Simulation summary

Calculations on the reaction HCOOH* → CHOH* + O* on Rh(211) precovered with 2.8 CH2CHCH2 per nm² (1.07 nm² cell) with r²SCAN+rVV10//rev-vdW-DF2 (remark: the same calculation in rev-vdW-DF2 missed its lab check on clean surfaces' barriers; the layer rearranges into a higher form than its reference, and a lower one may exist; the barrier may be too high, as the path starts above the reactants' lowest state; the slab's lower magnetic state isn't used) yield a reverse activation barrier from the separately adsorbed products of 0.85 eV.